Computed values

GGA-PBEsol run on PbSn2S2Se (Cmc21, No. 36) finished: direction-averaged hole mass m_h (harmonic mean) = 0.276 m0
GGA-PBEsol run on RbKO2 (C2/m), 2 + 2 superlattice (remark: doubtful) finished: direction-averaged hole mass m_h (harmonic mean) = 6.406 m0
r2SCAN+D3(BJ) run on ordered GaTe0.25Se0.25S0.5 (P3m1, No. 156), superlattice with 3/3 periodicity finished: direction-averaged hole mass m_h (harmonic mean) = 0.278 m0
GGA-PBEsol run on ordered Cs0.5Rb0.5AgCdSe2 (P-4m2, No. 115), superlattice with 2/2 periodicity finished: direction-averaged hole mass m_h (harmonic mean) = 0.658 m0